Formula; Case; Method; Remark; d(Si–Si) at the TS (bond formed) [Å]; TS distance between the H and Si atoms that become bonded [Å]; Transition-state interatomic distance of the Si–H bond broken in the reaction [Å]; Lower limit of the transition-state imaginary frequency [cm^-1]
clean Si(001)-2x1, rebonded SB-stepped; reaction SiH4(g) → SiH3* + H* (dissociative adsorption) at two neighbouring rebonded atoms at a step's foot (bare Si and bare Si), 4.73 nm² cell; r2SCAN+rVV10; the steps were kept buckled, though a level form with spins is lower in some methods; 3.10; 1.82; 1.62; 101